Relaxed structures from a DFT study of Ta on Al's site in AlN (P63mc)

They can include metastable forms and reference structures, such as a clean host or a free molecule. Learned potentials proposed many of the starting structures, and made any amorphous part.

A periodic cell (Al79N80Ta, net moment 2 μB), relaxed in HSE06:
160
Lattice="-12.4285 0 0 6.2142 -5.3817 9.9579 -1.5536 13.4542 0" pbc="T T T"
Al -12.426 1.797 0.008
Al -9.325 1.798 0.007
Al -7.774 4.489 0.005
Al -4.661 4.486 0.003
Al -1.547 4.486 0.004
Al -12.427 7.182 0.017
Al -9.323 7.174 0.002
Al -6.215 7.173 0
Al -3.108 7.172 0
Al -10.879 9.866 0.016
Al -7.768 9.861 0.003
Al -4.662 9.86 0.003
Al -1.55 9.864 0.015
Al -12.429 12.56 0
Al -9.319 12.559 0.002
Al -3.11 12.558 0.002
N -10.875 -0.892 1.896
N -7.764 -0.895 1.898
N -4.661 -0.9 1.893
N -1.557 -0.895 1.898
N -9.323 1.795 1.904
N -6.216 1.798 1.892
N -3.107 1.796 1.891
N 0.002 1.795 1.906
N -10.875 4.48 1.897
N -7.77 4.486 1.903
N -4.662 4.486 1.901
N -1.551 4.482 1.9
N -9.318 7.172 1.897
N -6.215 7.173 1.9
N -3.111 7.171 1.896
N 0.001 7.183 1.929
N -10.882 9.864 1.927
N -7.766 9.865 1.898
N -4.663 9.865 1.899
N -1.547 9.863 1.927
Al -10.874 0.899 2.494
Al -7.764 0.901 2.484
Al -4.662 0.897 2.474
Al -1.558 0.902 2.484
Al -9.32 3.587 2.492
Al -6.215 3.587 2.486
Al -3.109 3.584 2.484
Al 0.001 3.588 2.493
Al -10.865 6.271 2.483
Al -7.767 6.278 2.493
Al -4.663 6.277 2.492
Al -1.563 6.272 2.483
Al -9.313 8.964 2.482
Al -6.215 8.967 2.488
Al -3.117 8.963 2.482
Al 0 8.97 2.536
Al -10.873 11.674 2.482
Al -7.765 11.661 2.485
Al -4.664 11.661 2.485
Al -1.555 11.673 2.481
N -9.317 -1.769 4.373
N -6.215 -1.794 4.388
N -3.109 -1.793 4.388
N -0.005 -1.769 4.372
N -7.763 0.904 4.384
N -4.664 0.897 4.381
N -1.559 0.906 4.385
N 1.554 0.899 4.394
N -9.316 3.582 4.39
N -6.214 3.591 4.388
N -3.115 3.585 4.384
N 0 3.589 4.393
N -7.767 6.277 4.395
N -4.662 6.279 4.394
N -1.573 6.262 4.374
N 1.572 6.261 4.374
N -9.302 8.96 4.372
N -6.215 8.965 4.384
N -3.127 8.961 4.372
N 0 8.97 4.503
Al -7.759 -0.883 4.977
Al -4.662 -0.893 4.976
Al -1.562 -0.883 4.976
Al 1.553 -0.896 4.979
Al -9.316 1.791 4.98
Al -6.211 1.798 4.976
Al -3.115 1.794 4.975
Al -0.002 1.793 4.978
Al -7.766 4.483 4.98
Al -4.662 4.485 4.978
Al -1.564 4.471 4.979
Al 1.562 4.471 4.982
Al 0 7.101 4.952
Al -9.322 7.175 4.98
Al -6.215 7.175 4.981
Al -3.108 7.176 4.98
Al -7.758 9.866 4.977
Al -4.671 9.867 4.977
Al -1.617 9.904 4.951
Al 1.616 9.904 4.952
N -0.189 -3.475 6.832
N 3.296 -3.476 6.832
N 0 6.949 6.832
N -6.183 -3.584 6.874
N -3.139 -3.582 6.875
N -7.741 -0.86 6.877
N -4.663 -0.89 6.877
N -1.579 -0.86 6.874
N 1.554 -0.903 6.882
N -6.208 1.807 6.879
N -3.122 1.795 6.879
N -0.001 1.787 6.878
N 3.115 1.784 6.883
N -1.575 4.442 6.879
N 1.574 4.441 6.88
N -7.766 4.483 6.883
N -4.663 4.488 6.881
N -9.326 7.176 6.886
N -6.215 7.173 6.885
N -3.103 7.178 6.885
Ta 0 8.967 7.153
Al -6.209 -1.791 7.465
Al -3.113 -1.788 7.464
Al -0.038 -1.737 7.484
Al 3.145 -1.738 7.484
Al -7.751 0.913 7.475
Al -4.667 0.898 7.471
Al -1.567 0.915 7.469
Al 1.554 0.898 7.467
Al -6.212 3.593 7.475
Al -3.125 3.575 7.475
Al 0 3.578 7.466
Al 3.121 3.57 7.476
Al -1.582 6.217 7.485
Al 1.581 6.216 7.485
Al -7.766 6.273 7.474
Al -4.663 6.276 7.474
Al -6.215 8.969 7.474
Al -3.167 8.976 7.486
Al 3.167 8.974 7.486
N -4.661 -4.484 9.373
N -1.564 -4.484 9.375
N 1.553 -4.484 9.368
N 4.67 -4.485 9.375
N -6.214 -1.795 9.367
N -3.109 -1.792 9.367
N -0.006 -1.782 9.374
N 3.112 -1.782 9.374
N -4.666 0.899 9.376
N -1.557 0.901 9.369
N 1.553 0.898 9.367
N 4.668 0.902 9.379
N -6.214 3.59 9.378
N -3.115 3.587 9.379
N -0.001 3.585 9.367
N 3.113 3.585 9.379
N -7.768 6.275 9.376
N -4.661 6.276 9.376
N -1.56 6.269 9.373
N 1.558 6.268 9.374
Al 0.007 -3.59 9.94
Al 3.098 -3.591 9.939
Al -0.001 7.184 9.94
Al -4.662 -0.898 9.956
